Q: What does r2SCAN meta-GGA give for a (110) thin film of ScVSi4 (about 8 Å thick (on the ordered crystal's own axes), with La for the outermost Sc) (remark: doubtful: the cells may differ in a second way, such as a distortion that only some of them made, so their differences needn't come from the stated change)?
A: The magnetization M is 0.21 μ_B/atom.

Task: estimate the DFT (PBE) result for orthorhombic PtPdNi2(110) (Pmmm, #47) (6.5 Å film).
Answer: magnetization M 0.62 μ_B/atom

Task: estimate the optB86b-vdW result for monoclinic Mn2Fe2Co (C2/m, #12).
Answer: magnetization M 1.58 μ_B/atom

Task: estimate the DFT (PBEsol) result for the (11-20) surface of CoCu (P-6m2) (7.4 Å film).
Answer: magnetization M 0.84 μ_B/atom

Q: What does DFT (PBE) give for trigonal Mn3Ni6InGa2 (P-3m1, #164)?
A: The magnetization M is 1.02 μ_B/atom.

Task: estimate the DFT (PBE) result for a (0001) thin film of Fe3Ni2 (about 8 Å thick ({111} on the underlying cubic axes), with W for the outermost Fe).
Answer: magnetization M 0.79 μ_B/atom

Task: estimate the DFT (PBEsol) result for orthorhombic Co6Fe4NiPt (Fmm2, #42).
Answer: magnetization M 1.73 μ_B/atom

Task: estimate the DFT (PBEsol) result for trigonal RhCo2(10-10) (P-3m1, #164) (9.0 Å film).
Answer: magnetization M 1.37 μ_B/atom

Task: estimate the DFT-LDA result for tetragonal Mn2CoNi(110) (P4/mmm, #123) (6.1 Å film).
Answer: magnetization M 2.14 μ_B/atom

Q: What does r2SCAN meta-GGA give for a (001) thin film of MnTe2 (about 8 Å thick, with Ti for the outermost Mn)?
A: The magnetization M is 0.34 μ_B/atom.

Task: estimate the DFT (PBEsol) result for the (100) surface of CeCu2Ge2 (I4/mmm) (6.2 Å film).
Answer: magnetization M 0.18 μ_B/atom

Q: What does DFT (PBE) give for a (0001) film of Mn3Sn (about 8 Å thick, with Fe for the outermost Mn)?
A: The magnetization M is 1.36 μ_B/atom.

Task: estimate the DFT-LDA result for trigonal TiFeS2 (P-3m1, #164).
Answer: magnetization M 0.50 μ_B/atom

Task: estimate the r2SCAN meta-GGA result for tetragonal CoCuAl2 (P4/mmm, #123).
Answer: magnetization M 0.14 μ_B/atom

Task: estimate the DFT (PBE) result for a (001) thin film of HfNi4As2 (about 8 Å thick (on the ordered crystal's own axes), with Fe for the outermost Ni).
Answer: magnetization M 0.81 μ_B/atom

Q: What does DFT (PBEsol) give for a (0001) thin film of Au2Ag (about 14 Å thick ({111} on the underlying cubic axes), with Ni for the outermost Au)?
A: The magnetization M is 0.17 μ_B/atom.

Q: What does DFT (PBEsol) give for hexagonal Co3Ru(0001) (P63/mmc, #194) (6.0 Å film) (remark: doubtful)?
A: The magnetization M is 0.98 μ_B/atom.

Q: What does DFT (PBEsol) give for bcc Fe(111) (Im-3m, #229) (7.4 Å film)?
A: The magnetization M is 2.57 μ_B/atom.

Task: estimate the DFT (PBEsol) result for monoclinic Pd2Ni3(100) (C2/m, #12) (3.7 Å film).
Answer: magnetization M 0.62 μ_B/atom

Task: estimate the DFT (PBEsol) result for CsCl-type MnRh(110) (12.7 Å film).
Answer: magnetization M 2.04 μ_B/atom

Task: estimate the DFT (PBEsol) result for C40 CrSi2(0001) (4.2 Å film).
Answer: magnetization M 0.54 μ_B/atom

Q: What does DFT (PBE) give for monoclinic MnFe6(100) (C2/m, #12) (4.4 Å film)?
A: The magnetization M is 2.42 μ_B/atom.

Task: estimate the DFT (PBEsol) result for HfTiNbVO8 (Cm).
Answer: magnetization M 0.16 μ_B/atom

Task: estimate the DFT-LDA result for a (001) film of GdSb (about 9 Å thick, with Lu for the outermost Gd).
Answer: magnetization M 1.17 μ_B/atom